[EAM (force field)] WCoAl10 (space group R-3): elastic stiffness constant C44 = 23.29 GPa
[DFT-PBE] Rh3Ge (space group Pm-3m), on the lattice of Pd3Ge: elastic stiffness constant C44 = 71.57 GPa, isotropic Poisson ratio (VRH) = 0.379, vL (polycrystal) = 4.454 km/s, transverse wave speed cT in a polycrystalline solid = 1.965 km/s, Debye temperature (elastic) = 266.6 K
[DFT-PBE] PtRu3 (space group #221): elastic stiffness constant C44 = 224.1 GPa, isotropic Poisson ratio (VRH) = 0.247, vL (polycrystal) = 6.134 km/s, transverse wave speed cT in a polycrystalline solid = 3.555 km/s, Debye temperature (elastic) = 484.2 K
[CHGNet 0.3.0 (machine-learned potential)] gallia (space group #148): elastic stiffness constant C44 = 45.94 GPa, isotropic Poisson ratio (VRH) = 0.302, vL (polycrystal) = 6.105 km/s, transverse wave speed cT in a polycrystalline solid = 3.251 km/s, Debye temperature (elastic) = 492.2 K [experiment: Ga2O3 (C2/m): Debye temperature = 738 K; Ga2O3 (β, C2/m): Poisson's ratio = 0.295 (298 K, Voigt average of measured single-crystal stiffnesses)]
[PET-OMat-S (machine-learned potential)] HfLi2MoO6 (space group #146): elastic stiffness constant C44 = 76.49 GPa, isotropic Poisson ratio (VRH) = 0.235, vL (polycrystal) = 5.978 km/s, transverse wave speed cT in a polycrystalline solid = 3.516 km/s, Debye temperature (elastic) = 524.0 K
[DFT (r2SCAN)] GePt3 (space group #221), cell parameters taken from Pt3Sn: elastic stiffness constant C44 = 34.07 GPa, isotropic Poisson ratio (VRH) = 0.399, vL (polycrystal) = 3.453 km/s, transverse wave speed cT in a polycrystalline solid = 1.417 km/s, Debye temperature (elastic) = 188.2 K
[SevenNet-0 (machine-learned potential)] GaN3Sc2 (space group #164): elastic stiffness constant C44 = 88.34 GPa
[DFT-PBE] C4Si3Sn (space group #215): elastic stiffness constant C44 = 185.4 GPa, isotropic Poisson ratio (VRH) = 0.190, empirical Vickers hardness estimate = 22.03 GPa, vL (polycrystal) = 9.299 km/s, transverse wave speed cT in a polycrystalline solid = 5.753 km/s, Debye temperature (elastic) = 829.2 K
[PET-OMat-S (machine-learned potential)] AlAsGa2N2 (space group #156): elastic stiffness constant C44 = 55.20 GPa, isotropic Poisson ratio (VRH) = 0.273, empirical Vickers hardness estimate = 8.547 GPa, vL (polycrystal) = 6.033 km/s, transverse wave speed cT in a polycrystalline solid = 3.369 km/s, Debye temperature (elastic) = 453.3 K
[SevenNet-l3i5 (machine-learned potential)] AlW2Zn (space group #123): elastic stiffness constant C44 = 119.6 GPa, isotropic Poisson ratio (VRH) = 0.403, vL (polycrystal) = 4.567 km/s, transverse wave speed cT in a polycrystalline solid = 1.843 km/s, Debye temperature (elastic) = 251.0 K
[DFT-PBE] Ge2SSe (space group R-3m): elastic stiffness constant C44 = 61.90 GPa, isotropic Poisson ratio (VRH) = 0.198, vL (polycrystal) = 4.947 km/s, transverse wave speed cT in a polycrystalline solid = 3.036 km/s, Debye temperature (elastic) = 359.6 K
[DFT-PBEsol] zinc-blende iron mononitride (space group #216): elastic stiffness constant C44 = 109.1 GPa, ħω_p (directional average) = 5.508 eV, orientation-averaged ρλ product = 7.033 10⁻¹⁶ Ω m², isotropic Poisson ratio (VRH) = 0.382, vL (polycrystal) = 8.005 km/s, transverse wave speed cT in a polycrystalline solid = 3.500 km/s
[SevenNet-l3i5+D3(BJ) (machine-learned potential)] phosphorus tribromide (space group #173): elastic stiffness constant C44 = 4.74 GPa, isotropic Poisson ratio (VRH) = 0.279
[PET-OMAD-S (machine-learned potential)] InAl4P5 (space group R3m): elastic stiffness constant C44 = 33.62 GPa, isotropic Poisson ratio (VRH) = 0.288, empirical Vickers hardness estimate = 5.856 GPa, vL (polycrystal) = 6.663 km/s, transverse wave speed cT in a polycrystalline solid = 3.637 km/s, Debye temperature (elastic) = 435.0 K
[MACE-MPA-0 (machine-learned potential)] CdO6Zn5 (space group #156): elastic stiffness constant C44 = 27.15 GPa, isotropic Poisson ratio (VRH) = 0.370, vL (polycrystal) = 5.363 km/s, transverse wave speed cT in a polycrystalline solid = 2.435 km/s, Debye temperature (elastic) = 346.7 K
[SevenNet-0 (machine-learned potential)] InLiO6Ti2 (space group #146): elastic stiffness constant C44 = 46.82 GPa, isotropic Poisson ratio (VRH) = 0.300, vL (polycrystal) = 6.466 km/s, transverse wave speed cT in a polycrystalline solid = 3.458 km/s, Debye temperature (elastic) = 514.7 K
[PET-MAD-S 1.6 (machine-learned potential)] C3Si2Ti (space group #156): elastic stiffness constant C44 = 79.72 GPa, isotropic Poisson ratio (VRH) = 0.246, vL (polycrystal) = 10.01 km/s, transverse wave speed cT in a polycrystalline solid = 5.809 km/s, Debye temperature (elastic) = 856.6 K
[rigid-ion Morse (force field)] CaO2Sr (space group #166): elastic stiffness constant C44 = 70.92 GPa, isotropic Poisson ratio (VRH) = 0.269, vL (polycrystal) = 6.142 km/s, transverse wave speed cT in a polycrystalline solid = 3.453 km/s, Debye temperature (elastic) = 461.7 K
[PET-OMat-S (machine-learned potential)] AlBi2Ga (space group #156): elastic stiffness constant C44 = 16.64 GPa, isotropic Poisson ratio (VRH) = 0.267, vL (polycrystal) = 3.132 km/s, transverse wave speed cT in a polycrystalline solid = 1.766 km/s, Debye temperature (elastic) = 180.9 K
[PET-OMat-S (machine-learned potential)] TaMnP (space group P4/nmm): elastic stiffness constant C44 = 110.9 GPa
[MACE-MPA-0 (machine-learned potential)] PPbSeY (space group #123), cell parameters taken from YPbPS: elastic stiffness constant C44 = 19.53 GPa, isotropic Poisson ratio (VRH) = 0.310, vL (polycrystal) = 4.285 km/s, transverse wave speed cT in a polycrystalline solid = 2.250 km/s, Debye temperature (elastic) = 256.8 K
[MACE-MPA-0+D3(BJ) (machine-learned potential)] LuO3Y (space group #156): elastic stiffness constant C44 = 91.31 GPa, isotropic Poisson ratio (VRH) = 0.343, vL (polycrystal) = 5.467 km/s, transverse wave speed cT in a polycrystalline solid = 2.670 km/s, Debye temperature (elastic) = 379.7 K
[PET-OMAD-S+D3(BJ) (machine-learned potential)] Al4As7Ga3 (space group #160), R3m-type order, 29% pairs of dissimilar atoms: elastic stiffness constant C44 = 32.12 GPa, isotropic Poisson ratio (VRH) = 0.279, empirical Vickers hardness estimate = 5.562 GPa, vL (polycrystal) = 5.162 km/s, transverse wave speed cT in a polycrystalline solid = 2.859 km/s, Debye temperature (elastic) = 337.7 K
[PET-MAD-S 1.6+D3(BJ) (machine-learned potential)] CdS (space group P3221), on the lattice of HgS: elastic stiffness constant C44 = 23.08 GPa, isotropic Poisson ratio (VRH) = 0.288 [experiment: unstrained CdS (hexagonal, P63mc): Poisson's ratio = 0.38 (293 K, polycrystal average from single-crystal data)]